According to rev-vdW-DF2, CoCp(CO)2 adsorbed on TiN(111), with a full layer of NH in the places of the next N (coverage 1.08 × 10¹⁴ cm⁻², molecular state) (remark: not checked against measurements; an idealized termination) has an adsorption energy, defined as E(adsorbate/surface) − E(surface) − E(free adsorbate) of -0.54 eV. According to rev-vdW-DF2, MoO$_{2}$Br$_{2}$* on NH-precovered Mo(110), 7.1 NH nm⁻² (lateral cell area: 1.12 nm²) (remark: this method missed its lab check on clean surfaces; the layer rearranges into a higher form than its reference, and a lower one may exist; the layer has a lower arrangement that the search missed; the search may have missed a lower arrangement of the layer) has an energy of adsorption (negative = exothermic) of -4.81 eV. According to optB88-vdW//rev-vdW-DF2, surface-bound AlH$_{2}$(CH$_{3}$) on aluminum-terminated Al$_{3}$Ti(110) (remark: the same calculation in rev-vdW-DF2 missed its lab check) has an energy of adsorption (negative = exothermic) of -1.91 eV and a formation energy referenced to solid Al and gas-phase CH$_{4}$ and H$_{2}$ of -0.50 eV. At the r²SCAN+rVV10 level, BuSH adsorbed on Co(0001), with a full layer of H in fcc hollows (coverage 1.19 × 10¹⁴ cm⁻², molecular state) (remark: not checked against measurements) shows an adsorption energy, defined as E(adsorbate/surface) − E(surface) − E(free adsorbate) of -0.58 eV. According to rev-vdW-DF2, CH3F adsorbed on bare W(110) (coverage 0.88 per nm², intact) (remark: the same calculation in r2SCAN+rVV10 missed its lab check) has an adsorption energy, defined as E(adsorbate/surface) − E(surface) − E(free adsorbate) of -0.34 eV. At the r²SCAN+rVV10 level, benzene adsorbed on bare Rh(111) (coverage 1.01 × 10¹⁴ cm⁻², molecular state) (remark: this method missed its lab check) shows an adsorption energy, defined as E(adsorbate/surface) − E(surface) − E(free adsorbate) of -2.80 eV. At the HSE06-D3//r²SCAN+rVV10 level, MeNCH2 adsorbed on hydroxylated α-Al2O3(0001), with 15.3 bridging OH per nm² (coverage 0.73 × 10¹⁴ cm⁻², molecular state) (remark: not checked against measurements) shows an adsorption energy, defined as E(adsorbate/surface) − E(surface) − E(free adsorbate) of -0.55 eV. At the rev-vdW-DF2//r²SCAN+rVV10 level, BF$_{3}$/a-SiO$_{2}$ (dried surface, strained exposed Si, 1.4 free OH nm⁻²) (coverage 0.69 × 10¹⁴ cm⁻², molecular state) (remark: the same calculation in r2SCAN+rVV10 missed its lab check; one small patch, and a learned potential made the glass; the surface is metastable, as it has a lower form; at best metastable, as a reacted form is lower in r2SCAN+rVV10) shows an adsorption energy, defined as E(adsorbate/surface) − E(surface) − E(free adsorbate) of -0.59 eV. At the r²SCAN+rVV10//rev-vdW-DF2 level, surface-bound HBr on silicon-terminated Mo$_{3}$Si(110) (remark: the same calculation in rev-vdW-DF2 missed its lab check; some starts fell apart, so it may be short-lived) shows an energy of adsorption (negative = exothermic) of -0.39 eV. At the rev-vdW-DF2//r²SCAN+rVV10 level, MeOH adsorbed on bare rutile SnO2(110) (coverage 0.78 × 10¹⁴ cm⁻², molecular state) (remark: depends on the slab's thickness) shows an adsorption energy, defined as E(adsorbate/surface) − E(surface) − E(free adsorbate) of -1.66 eV. According to HSE06-D3//r²SCAN+rVV10, PH$_{3}$ on Ge(100)-(2×1) bearing an OH–H pair on every dimer in the same-side (non-alternating) arrangement along the row (coverage 0.78 × 10¹⁴ cm⁻², molecular state) (remark: not checked against measurements) has an adsorption energy, defined as E(adsorbate/surface) − E(surface) − E(free adsorbate) of -0.38 eV. According to HSE06-D3//r²SCAN+rVV10, AlMe2Cl adsorbed on bare GaAs(110) (coverage 0.74 per nm², intact) (remark: the same calculation in r2SCAN+rVV10 missed its lab check; counts from the monomer, though the vapour can be largely dimers) has an adsorption energy, defined as E(adsorbate/surface) − E(surface) − E(free adsorbate) of -1.82 eV. At the rev-vdW-DF2 level, Mo(CO)₆ on Si-terminated tetragonal MoSi₂(112) with 2.4 preadsorbed Cl atoms per nm² (surface cell area 1.65 nm²) (remark: this method missed its lab check on clean surfaces) shows an energy of adsorption (negative = exothermic) of -0.51 eV. At the RPBE-D3//r²SCAN+rVV10 level, InCp adsorbed on bare bixbyite In2O3(111) (coverage 0.56 × 10¹⁴ cm⁻², molecular state) (remark: not checked against measurements; partly dissociated, with a bond stretched by over 18%; electrons probably enter the slab's conduction band, so it's sensitive to the cell and method; a lower structure may have been missed) shows an adsorption energy, defined as E(adsorbate/surface) − E(surface) − E(free adsorbate) of -0.98 eV. At the RPBE-D3//r²SCAN+rVV10 level, SiH2(NEt2)2 adsorbed on hydroxylated anatase TiO2(001), with 4.7 terminal OH per nm² (coverage 0.39 × 10¹⁴ cm⁻², molecular state) (remark: not checked against measurements; the real surface's reconstruction is left out; at best metastable, as a reacted form is lower in r2SCAN+rVV10) shows an adsorption energy, defined as E(adsorbate/surface) − E(surface) − E(free adsorbate) of -0.96 eV. At the rev-vdW-DF2//r²SCAN+rVV10 level, atomic sulfur on bare m-ZrO$_{2}$($\bar{1}$11) (adsorbate density 0.75 nm^-2) (remark: not checked against measurements) shows an adsorption energy, defined as E(adsorbate/surface) − E(surface) − E(free adsorbate) of -2.73 eV.